Task: estimate the r²SCAN+U result for GaTi3O6 (P6_3/mcm).
Answer: maximum magnetic moment on an individual atom 0.60 μB, saturation magnetisation μ_0M_s 0.00 T and FM stabilisation energy against the most favourable competing order -3 meV per magnetic atom

Q: What does HSE06 give for P4S3 (R3m)?
A: The computed bandgap energy is 3.20 eV.